Simulation summary

Q: What does PBEsol give for cubic CoNbSi (F-43m) (using the MoCoSi cell parameters)?
A: The max. atomic spin moment ms is 0.000 μ_B.

Q: What does LAK give for tetragonal Sn2VO6 (P42/mnm) (using the MoSn2O6 cell parameters)?
A: The max. atomic spin moment ms is 1.024 μ_B.

Q: What does PBEsol+U give for rhombohedral AlCrGaInO6 (R3) (120° spiral magnetic order)?
A: The max. atomic spin moment ms is 2.892 μ_B and the magnetic energy difference ΔE vs. the FM-start calculation is 0.497 meV per Cr atom.

Task: estimate the HSE06 result for MnZnGa4O8 (F-43m) (-1% biaxial strain in the (111) plane).
Answer: max. atomic spin moment ms 4.518 μ_B

Task: estimate the r2SCAN result for tetragonal VPbO2H (P4/mmm).
Answer: max. atomic spin moment ms 1.701 μ_B

Task: estimate the HSE06 result for BiFeO3 (P4mm) (-1.5% uniaxial strain along [100]).
Answer: max. atomic spin moment ms 4.082 μ_B
When unstrained BiFeO3 (perovskite, R3c) is measured, the ordered moment is 3.7 μB (for Fe, neutron diffraction).

Task: estimate the LDA result for monoclinic FeCrSr4O6 (C2/m).
Answer: max. atomic spin moment ms 3.298 μ_B

Q: What does AM05 give for tetragonal MnLi2SiSe4 (I-42m) (+0.75% (001) biaxial strain)?
A: The max. atomic spin moment ms is 4.234 μ_B.